Simulation summary

Calculations on a Cl atom (in BCl2; bonded to B, and to Al of the surface) of reacted BCl3 (split into BCl2 (on Al and N) and Cl (on Al)) on clean (10-10)-oriented AlN surface (coverage 1.08 per nm²) with r2SCAN ΔSCF on r2SCAN+rVV10 geometries (remark: not checked against measurements; other products may be lower) yield a Cl 2p3/2 core-electron binding energy shift (ΔCEBE) relative to Cl bound to B in an isolated BCl3 molecule of -0.62 eV, an initial-state component of the Cl 2p3/2 binding energy shift with respect to Cl bound to B in gaseous BCl3 of 1.04 eV and a Cl 2p3/2 core-level shift minus its initial-state part, relative to Cl bonded to B in gas-phase BCl3 of -1.66 eV.

Calculations on a Cl atom (bonded to Al and 2 Ru of the surface) of reacted SiH3Cl (split into SiH (on Ru), 2 × H (on Ru) and Cl (on Al and Ru)) on clean (110)-oriented RuAl surface (coverage 1.00 per nm²) with RPBE ΔSCF on r2SCAN+rVV10 geometries (remark: not checked against measurements; other products may be lower) yield a chemical shift of the chlorine 2p3/2 binding energy relative to chlorine bonded to silicon in SiH3Cl vapour, corrected by adding the work function of the adsorbate-free surface of -2.72 eV.

With RPBE ΔSCF on r2SCAN+rVV10 geometries, we obtain for a Cl atom (bonded to Si of the surface) of reacted WOCl4 (split into Cl3OW (on Ni and Si) and Cl (on Si)) on clean NiSi(010) (Pnma setting, b the shortest axis) (coverage 0.89 per nm²) (remark: not checked against measurements; the thin slab distorts; the surface is metastable, as it has a lower form; other products may be lower) a chemical shift of the chlorine 2p3/2 binding energy relative to chlorine bonded to tungsten in WOCl4 vapour, corrected by adding the work function of the adsorbate-free surface of -2.90 eV.

Calculations on a Cl atom (in ClHSi; bonded to Si, and to Ir of the surface) of reacted SiH2Cl2 (split into ClHSi (on Ir and O), OH (with O from the slab, with no bond to the surface) and Cl (on Ir)) on (111) surface of iridium with 25% of its fcc hollows occupied by oxygen in a 2×2 superstructure (coverage 0.98 per nm²) with RPBE ΔSCF on r2SCAN+rVV10 geometries (remark: not checked against measurements; other products may be lower) yield a chemical shift of the chlorine 2p3/2 binding energy relative to chlorine bonded to silicon in SiH2Cl2 vapour, corrected by adding the work function of the adsorbate-free surface of -2.17 eV.

Calculations on a Cl atom (bonded to Si of the surface) of reacted AlCl3 (split into AlCl2 (on O) and Cl (on Si)) on dried a-SiO2 slab with a free OH coverage of 1.4 nm⁻² and strained Si exposed at the surface (coverage 0.69 per nm²) with HSE06 ΔSCF on r2SCAN+rVV10 geometries (remark: not checked against measurements; one small patch, and a learned potential made the glass; the surface is metastable, as it has a lower form; other products may be lower) yield a Cl 2p3/2 core-electron binding energy shift (ΔCEBE) relative to Cl bound to Al in an isolated AlCl3 molecule of -0.65 eV.

Calculations on a Cl atom (in Cl4Mo; bonded to Mo, and to 3 Co of the surface) of reacted MoCl5 (split into Cl4Mo (on Co) and Cl (on Co)) on clean (0001) surface of cobalt (coverage 1.19 per nm²) with PBEsol ΔSCF on r2SCAN+rVV10 geometries (remark: not checked against measurements; other products may be lower) yield a chemical shift of the chlorine 2p3/2 binding energy relative to chlorine bonded to hydrogen in HCl vapour, corrected by adding the work function of the adsorbate-free surface of -3.25 eV.

Calculations on a Cl atom (in BCl2; bonded to B; one of 2 alike) of reacted BCl3 (split into BCl2 (on Ge) and Cl (on Ge)) on bare Ge(100) p(2×2) surface with tilted dimers (coverage 0.78 per nm²) with HSE06 ΔSCF on r2SCAN+rVV10 geometries (remark: not checked against measurements; other products may be lower; less sure, as electrons probably drifted into a level that the hole pulls down) yield a Cl 2p3/2 core-electron binding energy shift (ΔCEBE) relative to Cl bound to B in an isolated BCl3 molecule of -2.12 eV.

With HSE06 ΔSCF on r2SCAN+rVV10 geometries, we obtain for a Cl atom (bonded to Si; one of 4 alike) of intact adsorbed Si2Cl6 on bare α-Al2O3(0001) (coverage 0.73 per nm²) (remark: not checked against measurements; at best metastable, as a reacted form is lower) a Cl 2p3/2 core-electron binding energy shift (ΔCEBE) relative to Cl bound to Si in an isolated Si2Cl6 molecule of -0.21 eV.

With PBEsol ΔSCF on r2SCAN+rVV10 geometries, we obtain for a Cl atom (in Cl2Si; bonded to Si) of reacted SiH2Cl2 (split into Cl2Si (on Rh) and 2 × H (on Rh)) on clean (111) surface of rhodium (coverage 1.01 per nm²) (remark: not checked against measurements; other products may be lower) a chemical shift of the chlorine 2p3/2 binding energy relative to chlorine bonded to silicon in SiH2Cl2 vapour, corrected by adding the work function of the adsorbate-free surface of -2.25 eV.

Calculations on a Cl atom (bonded to Si) of intact adsorbed SiH3Cl on bare NiAl(110) (coverage 1.08 per nm²) with PBEsol ΔSCF on r2SCAN+rVV10 geometries (remark: not checked against measurements; partly dissociated, with a bond stretched by over 18%; at best metastable, as a reacted form is lower) yield a chemical shift of the chlorine 2p3/2 binding energy relative to chlorine bonded to silicon in SiH3Cl vapour, corrected by adding the work function of the adsorbate-free surface of -2.42 eV.

Calculations on a Cl atom (in Cl3Hf; bonded to Hf, and to Ga of the surface) of the adsorbed product of the step O-H* + HfCl4 → O-HfCl3* + HCl on amorphous InGaZnO4 with 6.9 OH per nm² (coverage 0.86 per nm²) with PBEsol ΔSCF on r2SCAN+rVV10 geometries (remark: not checked against measurements; one small patch, and a learned potential made the glass; the surface is metastable, as it has a lower form; the product may have lower forms) yield a Cl 2p3/2 core-electron binding energy shift (ΔCEBE) relative to Cl bound to Hf in an isolated HfCl4 molecule of -2.25 eV.

With r2SCAN ΔSCF on r2SCAN+rVV10 geometries, we obtain for a Cl atom (bonded to Al of the surface) of reacted SiCl4 (split into Cl3Si (on Al) and Cl (on Al)) on bare Al(111) (coverage 0.91 per nm²) (remark: not checked against measurements; other products may be lower) a chemical shift of the chlorine 2p3/2 binding energy relative to chlorine bonded to silicon in SiCl4 vapour, corrected by adding the work function of the adsorbate-free surface of -4.59 eV, a ΔBE_initial(Cl 2p3/2) vs. Cl bonded to Si in SiCl4(g), with Φ of the adsorbate-free surface added of -1.91 eV and a core-hole screening part of the Cl 2p3/2 CLS relative to Cl bonded to Si in an isolated SiCl4 molecule, with the pre-adsorption surface work function added to the binding energy of -2.68 eV.

Calculations on a Cl atom (bonded to Ta, and to Si of the surface; one of 2 alike) of intact adsorbed TaCl5 on bare Si(100) p(2×2) surface with tilted dimers (coverage 0.85 per nm²) with r2SCAN ΔSCF on r2SCAN+rVV10 geometries (remark: not checked against measurements; partly dissociated, with a bond stretched by over 18%; at best metastable, as a reacted form is lower) yield a Cl 2p3/2 binding energy shift vs. Ta-bonded Cl in gaseous TaCl5 (Cl–Ta bond length 2.27 Å) of -1.79 eV, an initial-state part of the Cl 2p3/2 shift (relative to Cl bonded to Ta in gaseous TaCl5, 2.27 Å from its heavy neighbour) of 0.21 eV and a final-state (screening) part of the Cl 2p3/2 shift (relative to Cl bonded to Ta in gaseous TaCl5, 2.27 Å from its heavy neighbour) of -2.00 eV.

With r2SCAN ΔSCF on r2SCAN+rVV10 geometries, we obtain for a Cl atom (bonded to H, and to W of the surface) of intact adsorbed HCl on clean (110) surface of tungsten (coverage 0.88 per nm²) (remark: not checked against measurements; at best metastable, as a reacted form is lower) a chemical shift of the chlorine 2p3/2 binding energy relative to chlorine bonded to hydrogen in HCl vapour, corrected by adding the work function of the adsorbate-free surface of -1.73 eV, a ΔBE_initial(Cl 2p3/2) vs. Cl bonded to H in HCl(g), with Φ of the adsorbate-free surface added of 2.06 eV and a core-hole screening part of the Cl 2p3/2 CLS relative to Cl bonded to H in an isolated HCl molecule, with the pre-adsorption surface work function added to the binding energy of -3.79 eV.

Calculations on a Cl atom (bonded to Hf) of intact adsorbed HfCl4 on bare, unpassivated (001) surface of the C54 polymorph of TiSi2 (coverage 0.64 per nm²) with r2SCAN ΔSCF on r2SCAN+rVV10 geometries (remark: not checked against measurements; the thin slab distorts; the surface is metastable, as it has a lower form; partly dissociated, with a bond stretched by over 18%) yield a chemical shift of the chlorine 2p3/2 binding energy relative to chlorine bonded to hafnium in HfCl4 vapour, corrected by adding the work function of the adsorbate-free surface of -3.96 eV, a ΔBE_initial(Cl 2p3/2) vs. Cl bonded to Hf in HfCl4(g), with Φ of the adsorbate-free surface added of -1.91 eV and a core-hole screening part of the Cl 2p3/2 CLS relative to Cl bonded to Hf in an isolated HfCl4 molecule, with the pre-adsorption surface work function added to the binding energy of -2.05 eV.

Calculations on a Cl atom (bonded to Al, and to Si of the surface; one of 2 alike) of intact adsorbed AlCl3 on Si-terminated bare CoSi2(111) surface (outermost trilayer Si-Co-Si) (coverage 0.91 per nm²) with r2SCAN ΔSCF on r2SCAN+rVV10 geometries (remark: not checked against measurements) yield a chemical shift of the chlorine 2p3/2 binding energy relative to chlorine bonded to aluminum in AlCl3 vapour, corrected by adding the work function of the adsorbate-free surface of -2.11 eV, a ΔBE_initial(Cl 2p3/2) vs. Cl bonded to Al in AlCl3(g), with Φ of the adsorbate-free surface added of 0.89 eV and a core-hole screening part of the Cl 2p3/2 CLS relative to Cl bonded to Al in an isolated AlCl3 molecule, with the pre-adsorption surface work function added to the binding energy of -3.00 eV.

With RPBE ΔSCF on r2SCAN+rVV10 geometries, we obtain for a Cl atom (in ClP; bonded to P) of reacted PCl3 (split into ClP (on O and Ru) and 2 × Cl (on Ru)) on (2×2)-O/Ru(0001) (0.25 ML, hcp hollow) (coverage 0.99 per nm²) (remark: not checked against measurements; other products may be lower) a chemical shift of the chlorine 2p3/2 binding energy relative to chlorine bonded to phosphorus in PCl3 vapour, corrected by adding the work function of the adsorbate-free surface of -2.65 eV.

Calculations on a Cl atom (in Cl2Hf; bonded to Hf) of reacted HfCl4 (split into Cl2Hf (on N and Si) and 2 × Cl (on Si)) on bare (10-10) β-Si3N4 (coverage 0.76 per nm²) with HSE06 ΔSCF on r2SCAN+rVV10 geometries (remark: not checked against measurements; other products may be lower) yield a Cl 2p3/2 core-electron binding energy shift (ΔCEBE) relative to Cl bound to Hf in an isolated HfCl4 molecule of -0.99 eV.

With r2SCAN ΔSCF on r2SCAN+rVV10 geometries, we obtain for a Cl atom (bonded to Zr of the surface; accepting 2 H bonds from O) of reacted SiMe3Cl (split into C3H9Si (on O) and Cl (on Zr)) on OH-terminated m-ZrO2(-111) (4.5 bridging OH nm⁻²) (coverage 0.75 per nm²) (remark: not checked against measurements; other products may be lower) a shift in chlorine 2p3/2 binding energy from that of chlorine bonded to silicon in trimethylchlorosilane (TMCS) vapor of -2.68 eV, an initial-state part of the Cl 2p3/2 shift (relative to Cl bonded to Si in gaseous SiMe3Cl) of -1.14 eV and a final-state (screening) part of the Cl 2p3/2 shift (relative to Cl bonded to Si in gaseous SiMe3Cl) of -1.54 eV.

Calculations on a Cl atom (bonded to 3 Mo of the surface; one of 3 alike) of reacted PCl3 (split into P (on Mo) and 3 × Cl (on Mo)) on clean (110) surface of molybdenum (coverage 0.89 per nm²) with PBEsol ΔSCF on r2SCAN+rVV10 geometries (remark: not checked against measurements; other products may be lower) yield a chemical shift of the chlorine 2p3/2 binding energy relative to chlorine bonded to phosphorus in PCl3 vapour, corrected by adding the work function of the adsorbate-free surface of -2.24 eV.

Calculations on a Cl atom (bonded to Hf, and to Mg of the surface; one of 4 alike) of intact adsorbed HfCl4 on clean (100)-oriented MgO surface (coverage 0.71 per nm²) with PBEsol ΔSCF on r2SCAN+rVV10 geometries (remark: not checked against measurements; a bond of the surface opens) yield a Cl 2p3/2 core-electron binding energy shift (ΔCEBE) relative to Cl bound to Hf in an isolated HfCl4 molecule of -2.60 eV.

With PBEsol ΔSCF on r2SCAN+rVV10 geometries, we obtain for a Cl atom (in Cl2HSi; bonded to Si; one of 2 alike) of reacted SiHCl3 (split into Cl2HSi (on Ge) and Cl (on Si)) on p(2×2) asymmetric-dimer phase of clean Si0.5Ge0.5(100) (coverage 0.82 per nm²) (remark: not checked against measurements; one random arrangement of the alloy; other products may be lower) a Cl 2p3/2 core-electron binding energy shift (ΔCEBE) relative to Cl bound to Si in an isolated SiHCl3 molecule of -1.98 eV.

Calculations on a Cl atom (bonded to Mo, and to Hf of the surface) of intact adsorbed MoO2Cl2 on hydroxylated monoclinic HfO2(-111), with 2.3 terminal OH and 2.3 bridging OH per nm² (coverage 0.76 per nm²) with PBEsol ΔSCF on r2SCAN+rVV10 geometries (remark: not checked against measurements) yield a Cl 2p3/2 core-electron binding energy shift (ΔCEBE) relative to Cl bound to Mo in an isolated MoO2Cl2 molecule of -2.82 eV.

With PBEsol ΔSCF on r2SCAN+rVV10 geometries, we obtain for a Cl atom (bonded to 3 Pt of the surface) of the adsorbed product of the step MoO2Cl2 → MoO2Cl* + Cl* on bare Pt(111) (coverage 0.94 per nm²) (remark: not checked against measurements; the program warned about the relaxation's electronic state; the product may have lower forms) a chemical shift of the chlorine 2p3/2 binding energy relative to chlorine bonded to molybdenum in MoO2Cl2 vapour, corrected by adding the work function of the adsorbate-free surface of -2.19 eV.